* 3C-SiC (space group F-43m), interstitial Si, 3C polytype, charge +2, spin 1, about C3v symmetry, nucleus: Si with 4 C at 1.82 to 2.01 Å and 1 Si at 2.38 Å, 2.38 Å from the atom with the most spin, mean of 3 alike: r2SCAN on HSE06 geometries (remark: the ground state is unsure; the cell is far too small for this state) net unpaired spin inside the atomic Voronoi polyhedron 0.035 electrons
* monoclinic HfO₂ (space group P2₁/c), tungsten at the hafnium position complexed with the oxygen vacancy, charge +2, spin 1, on the O site with 3 Hf at a mean 2.08 Å, about C1 symmetry, nucleus: Hf with 7 O at 2.04 to 2.35 Å, 3.48 Å from the atom with the most spin: DD-PBE0 on HSE06 geometries net unpaired spin inside the atomic Voronoi polyhedron 0.005 electrons
* monoclinic Ga₂O₃, calcium at the gallium position complexed with tin at the gallium position, charge +1, spin 1/2, on the Ga site with 6 O at a mean 2.00 Å and the Ga site with 6 O at a mean 2.00 Å, about C1 symmetry, nucleus: Sn with 6 O at 2.02 to 2.10 Å, part of the defect, 5.03 Å from the atom with the most spin: PBEsol on HSE06 geometries net unpaired spin inside the atomic Voronoi polyhedron 0.000 electrons
* ordered Hf₀.₅Zr₀.₅O₂ (space group Pc), fluorine at the oxygen position complexed with nitrogen at the oxygen position, polar orthorhombic phase, Hf and Zr in alternate (001) planes, charge -1, spin 1/2, on the O site with 1 Hf and 2 Zr at a mean 2.11 Å and the O site with 2 Hf and 2 Zr at a mean 2.19 Å, about C1 symmetry, nucleus: Hf with 7 O at 2.05 to 2.26 Å, 3.24 Å from the atom with the most spin: DFT-HSE06 net unpaired spin inside the atomic Voronoi polyhedron 0.075 electrons, PAW-sphere p spin population of the atom 0.001 electrons, d contribution to the site's PAW-sphere spin magnetisation 0.060 electrons
* cassiterite (SnO₂), nitrogen at the oxygen position complexed with nitrogen at the oxygen position, charge -1, spin 1/2, about Cs symmetry, nucleus: Sn with 1 N at 2.01 Å and 5 O at 2.09 to 2.10 Å, 3.57 Å from the atom with the most spin: DFT-HSE06 net unpaired spin inside the atomic Voronoi polyhedron -0.001 electrons, PAW-sphere s spin population of the atom -0.001 electrons, PAW-sphere p spin population of the atom -0.001 electrons
* diamond-cubic Ge, indium on a lattice site complexed with nitrogen on a lattice site, at the measured lattice, charge -1, spin 1/2, about C3v symmetry, nucleus: Ge with 4 Ge at 2.44 to 2.50 Å, 2.5 Å from the atom with the most spin, mean of 6 alike: r2SCAN on HSE06 geometries (remark: the cell is far too small for this state; sensitive to the k-mesh) net unpaired spin inside the atomic Voronoi polyhedron 0.020 electrons
* baddeleyite (ZrO₂), rhodium at the zirconium position, charge +1, spin 1, about C1 symmetry, nucleus: Rh with 6 O at 1.82 to 2.14 Å, part of the defect and with the most spin: DD-PBE0 on HSE06 geometries net unpaired spin inside the atomic Voronoi polyhedron 1.120 electrons
* diamond cubic Si, sulfur on a lattice site complexed with selenium on a lattice site, charge +1, spin 1/2, about C3v symmetry, nucleus: Si with 4 Si at 2.35 to 2.36 Å, 4.62 Å from the atom with the most spin, mean of 3 alike: r2SCAN on HSE06 geometries (remark: probably depends on the cell's size; sensitive to the k-mesh) net unpaired spin inside the atomic Voronoi polyhedron 0.006 electrons